According to r2SCAN+rVV10 with HSE06 band edges, Cu(001) bonded to MgTiO3(10−14) has a φ_Bn of 1.19 eV. According to r2SCAN+rVV10 with HSE06 band edges, Sr(111) on La2O3(0001) (A-type sesquioxide structure) has a φ_Bn of 0.86 eV. According to r2SCAN+rVV10 with HSE06 band edges, a Pbcn V2C(110)/R-3 SbI3(10-11) Schottky contact (remark: this method failed a lab check: a barrier's change between two metals on one substrate) has a φ_Bn of 0.28 eV and a φ_Bp of 1.91 eV. According to r2SCAN+rVV10 with HSE06 band edges, a C2/m CoGe(100)/P2/c MgWO4(110) Schottky contact (remark: this method failed a lab check: a barrier's change between two metals on one substrate) has a φ_Bn of 0.98 eV and a φ_Bp of 3.83 eV. According to r2SCAN+rVV10 with HSE06 band edges, a P6_3/mmc AuSn(10-11)/Pm-3m RbCaF3(100) Schottky contact (remark: this method failed a lab check: a barrier's change between two metals on one substrate) has a φ_Bn of 3.91 eV and a φ_Bp of 4.81 eV. At the r2SCAN+rVV10 with HSE06 band edges level, ML MoSe2 supported on Nb(100) (remark: the sheet didn't stay whole; this method failed a lab check: a barrier's change between two contacts, against spectra) shows a φ_Bn of 1.034 eV and a φ_Bp of 0.771 eV. At the r2SCAN with hybrid band edges level, a GaN channel with a Zn0.9Si0.1O1.1 dielectric (remark: a learned potential made the glass; this method failed a lab check: barrier for electrons) shows a conduction band offset E_c(Zn0.9Si0.1O1.1) − E_c(GaN) of -0.032 eV. According to r2SCAN with HSE06 band edges, a ScAs/c-BN(110) Schottky contact (remark: this method failed its lab check) has a φ_Bn of 2.76 eV and a φ_Bp of 3.02 eV. At the r2SCAN with HSE06 band edges level, Rh2Sb on Ge(111) (remark: this method failed its lab check) shows a φ_Bn of 0.71 eV and a φ_Bp of -0.06 eV. According to r2SCAN with HSE06 band edges, a ScCo/α-Ga2O3(0001) Schottky contact (remark: this method failed its lab check) has a φ_Bn of -0.14 eV and a φ_Bp of 4.77 eV. According to r2SCAN+rVV10 with HSE06 band edges, a P-31c Ti6O(10-11)/Pbcm TlF(100) Schottky contact (remark: this method failed a lab check: a barrier's change between two metals on one substrate) has a φ_Bn of 0.96 eV and a φ_Bp of 2.53 eV. At the r2SCAN+rVV10 with HSE06 band edges level, an I4_1/amd WB(001)/P-3m1 SrZn2As2(0001) Schottky contact (remark: this method failed a lab check: a barrier's change between two metals on one substrate) shows a φ_Bn of 0.42 eV and a φ_Bp of 0.67 eV.